Simulation summary

Calculations on a (010)-oriented monoclinic Sc₃BiS₆ surface [P2₁/m] (5.6 Å thick film) with TM yield an EA of 4.38 eV. With HSE06, we obtain for a (010)-oriented monoclinic ordered In₀.₂Ga₀.₄Al₀.₄P surface [Cm] (3.9 Å thick film) an EA of 3.46 eV. With rVV10, we obtain for a two-dimensional structure of monoclinic ordered Hf₀.₇₅Zr₀.₂₅S₀.₅Se₁.₅ [Pm] (thickness of 2 layers) an EA of 5.23 eV. Calculations on the (10-11) surface of alpha-B [R-3m] (4.0 Å film) with PBEsol yield an EA of 5.07 eV. With HSE12, we obtain for a (112̄0)-oriented rhombohedral ordered AlP₀.₄As₀.₄Sb₀.₂ surface [R3m] (8.0 Å thick film) an EA of 4.01 eV. With HSE06, we obtain for a (100)-oriented monoclinic SrLaAgSe₃ surface [P2₁/m] (15.3 Å thick film) an EA of 3.75 eV. Calculations on the (11-20) surface of Cd4ZnO5 [R3m] (3.5 Å film) with PBEsol yield an EA of 4.27 eV. With r2SCAN, we obtain for a (010)-oriented orthorhombic ordered Mg₀.₂Cd₀.₂Zn₀.₆Te surface [Imm2] (8.8 Å thick film) an EA of 3.32 eV. With HSE06, we obtain for the (010) surface of La2CoPtO6 [P21/c] (5.8 Å film) an EA of 4.45 eV. With r2SCAN, we obtain for a (010)-oriented orthorhombic Al₂GaPAs₂ surface [Imm2] (17.8 Å thick film) an EA of 4.18 eV. Calculations on a (112̄0)-oriented rhombohedral ordered Mg₀.₂Cd₀.₈S surface [R3m] (8.2 Å thick film) with HSE12s yield an EA of 3.81 eV. With PBEsol+D3, we obtain for a (110)-oriented tetragonal BeH₂ surface [I4̄2d] (5.6 Å thick film) an EA of 3.77 eV. With PBEsol, we obtain for the (11-20) surface of β-SrCN2 [R-3m] (5.9 Å film) an EA of 1.50 eV. With r2SCAN+D3(BJ), we obtain for a sheet of ThNAt [P4/nmm] (2 layers) an EA of 2.82 eV. With HISS, we obtain for a two-dimensional structure of orthorhombic InSbSe₃ [Cmc2₁] (thickness of 2 layers) an EA of 4.62 eV. Calculations on a two-dimensional structure of monoclinic Pb₂CdO₂Cl₂ [C2/m] (1-layer slab) with r2SCAN+rVV10 yield an EA of 2.60 eV.